DFT results

At the PET-OMat-S (machine-learned potential) level, the titanium chromium tungsten carbide Ti2CrWC4 (R-3m, rhombohedral) shows a formation energy of -0.4 eV per atom.